Calculated properties

Compound	Case	Theory	Remark	Result
otherwise clean Si(001)-2×1 with one Sb atom in the nearest top site of the same kind that isn't bonded to the site	reaction Cl* + H* → HCl(g) (recombinative desorption) at the two atoms of one dimer (Si-Cl and Si-H), 2.36 nm² simulation cell	r2SCAN+rVV10	the saddle may be that of another motion	ZPE correction to Ea -0.05 eV
otherwise hydrogen-terminated Si(001) 2x1 surface	reaction GeCl4(g) → GeCl3* + Cl* (dissociative adsorption) at neighbouring atoms of two dimers in one row (bare Ge and bare Ge), 2.36 nm² simulation cell	r2SCAN+rVV10	-	zero-point energy correction to the activation energy from the adsorbed state -0.01 eV; ZPE(TS) − ZPE(separated reactants) 0.00 eV; zero-point energy correction to the adsorption energy before reaction 0.01 eV; zero-point energy correction to the reaction energy from the separated reactants to the product 0.02 eV
mono-H-terminated Si(100)-(2×1) (one H bonded to each dimer atom)	etch step (*Si)2(*SiH)SiH + Br2(g) → (*Si)2(*SiH)SiBr + HBr(g) (Br2 replacing H), in-plane supercell area: 1.18 nm2	r2SCAN+rVV10	a structure isn't fully relaxed; its electronic state is in doubt; other bonds change too; the saddle covers only part of the step	zero-point correction to the activation barrier (from an intermediate) -0.05 eV; ΔZPE of the transition state relative to the separated reactants -0.05 eV
amorphous Si3N4 surface terminated with 4.3 NH2 and 4.3 NH per nm²	etch step (*N)2(*NH)Si(NH2) + HF(g) → (*N)2SiF(NH2)···*NH2 (HF adding across the Si-N back bond (to *NH), with a neighbouring group of the surface as the proton's relay), at the Si that starts bonded to N at 1.71, N at 1.71, N at 1.81 and N at 1.85 Å, 1.16 nm² cell	r2SCAN+rVV10	one patch of a glass that a learned potential made; one site of one small amorphous model; the saddle covers only a later part of the step; the surface is metastable, as it has a lower form	zero-point correction to the activation barrier (from the start of the path) 0.00 eV; ΔZPE (separated reactants → TS) 0.12 eV
H-covered Ge(110)	reaction H* + H* → H2(g) (recombinative desorption) at two top atoms that surface each other across a trough (Ge-H and Sn-H), 1.36 nm² cell	r2SCAN+rVV10	-	ZPE correction to Ea -0.06 eV; ZPE correction to the reaction energy, with separated products as the final state -0.12 eV
H-covered Si(001)-2×1, strained by −1.5% in its plane	reaction Sn (second layer) + Si (top layer) → Sn (top layer) + Si (second layer) (direct exchange between the top two layers; the two bonded atoms swap places directly, with no adatom or vacancy to help), 2.29 nm² cell	r2SCAN+rVV10	-	ZPE correction to Ea -0.08 eV; zero-point correction to ΔE_rxn -0.03 eV
hydroxylated α-Al2O3(0001), with 15.3 bridging OH per nm²	reaction (O)2AlCl* + H2O → (O)2Al(OH)* + HCl (co-reactant's ligand exchange; following O-H* + AlCl3 → O-AlCl2* + HCl and then O-H* + O-AlCl2* → (O)2AlCl* + HCl; the grafted Al is bonded to two O and one OH of the surface), 1.37 nm² cell	r2SCAN+rVV10	the saddle may be that of another motion	zero-point energy correction to the activation energy from the adsorbed state -0.11 eV; ZPE(TS) − ZPE(separated reactants) -0.02 eV
Cl-covered Ru(0001) (4.0 Cl atoms per nm² on the terrace)	etch step *RuO3 + *Cl → RuO3Cl(g) (the Ru is an adatom, and takes Cl from the terrace), in-plane supercell area: 1.01 nm2	r2SCAN+rVV10	a structure isn't fully relaxed	ZPVE correction to the reaction barrier -0.05 eV
α-cristobalite SiO2(101) surface with 4.9 single silanols/nm²	etch step (*O)2Si(OH)2 + HCOOH(g) → (*O)Si(OCHO)(OH)2 + *OH (HCOOH breaking the Si-O back bond; once the site has reacted with 1 H2O), lateral cell size: 1.63 nm²	r2SCAN+rVV10	-	ZPE correction to the activation energy from the adsorbed state 0.01 eV; ΔZPE (separated reactants → TS) 0.08 eV; ZPE correction to the reactant adsorption energy 0.07 eV; ZPE correction to the reaction energy (separated reactants → product) 0.05 eV
bare InP(110)	reaction H2O(g) → OH* + H* (dissociative adsorption; OH goes to the In atom and H to the P atom) at two top atoms that surface each other across a trough (bare In and bare P), computational cell spanning 1.47 nm^2	r2SCAN+rVV10	-	zero-point energy correction to the activation barrier from the adsorbed state -0.17 eV; ΔZPE (separated reactants → transition state) -0.08 eV; zero-point energy correction to the adsorption energy before reaction 0.09 eV; zero-point correction to the reaction energy (from the separated reactants to the product) -0.02 eV
stepped 4H-SiC(000-1) surface with bilayer steps, H-terminated except at the reaction site	reaction CH3Cl(g) → CH3* + Cl* (dissociative adsorption; CH3 goes to the Si atom and Cl to the C atom) at an atom of a step's edge and the lower terrace's nearest (bare Si and bare C), 2.62 nm² simulation cell	r2SCAN+rVV10	-	zero-point energy correction to the activation energy from the adsorbed state -0.07 eV; ZPE(TS) − ZPE(separated reactants) -0.02 eV; zero-point energy correction to the adsorption energy before reaction 0.05 eV; zero-point energy correction to the reaction energy from the separated reactants to the product 0.07 eV
clean Ge(111)-2×2 with adatoms	reaction SiH3CH3(g) → SiH2CH3* + H* (dissociative adsorption; SiH2CH3 goes to the Ge rest atom and H to the Ge adatom) at an adatom and the nearest rest atom (bare Ge and bare Ge), 1.66 nm² cell	r2SCAN+rVV10	-	zero-point energy correction to the activation energy from the adsorbed state -0.06 eV; ZPE(TS) − ZPE(separated reactants) -0.04 eV; zero-point energy correction to the adsorption energy before reaction 0.02 eV; zero-point energy correction to the reaction energy from the separated reactants to the product 0.01 eV
Al(111) with 5.4 Cl per nm² on its terrace	etch step *AlCl2 + *Cl → AlCl3(g) (the Al is an adatom, and takes Cl from the terrace), 1.10 nm² cell	r2SCAN+rVV10	-	ZPVE correction to the reaction barrier -0.01 eV
Br-covered Au(111) (0.9 Br atoms per nm² on the terrace)	etch step *AuBr + *Br → AuBr2(g) (the Au is an adatom, and takes Br from the terrace), in-plane supercell area: 1.16 nm2	r2SCAN+rVV10	-	ZPVE correction to the reaction barrier 0.00 eV
clean ZnO(10-10) (wurtzite)	reaction HfCl4 → HfCl3* + Cl* (dissociative adsorption), 1.34 nm² simulation cell	r2SCAN+rVV10	-	zero-point energy correction to the activation energy from the adsorbed state -0.01 eV; ZPE(TS) − ZPE(separated reactants) 0.01 eV; zero-point energy correction to the adsorption energy before reaction 0.03 eV; zero-point energy correction to the reaction energy from the separated reactants to the product 0.01 eV
AlN(10-10) passivated with NH2 on Al and H on N, one on each top-layer atom	reaction N-AlMe(OiPr)* + H → N-Al(OiPr)* + CH4 (ligand's removal by a hydrogen atom; following N-H* + AlMe2(OiPr) → N-AlMe(OiPr)* + CH4; the grafted Al is bonded to one N and one NH2 of the surface), 0.93 nm² simulation cell	r2SCAN+rVV10	-	zero-point energy correction to the activation energy from the adsorbed state 0.02 eV; ZPE(TS) − ZPE(separated reactants) 0.10 eV; zero-point energy correction to the adsorption energy before reaction 0.08 eV; zero-point vibrational energy (ZPVE) correction to the reaction energy between separated reactants and separated products 0.23 eV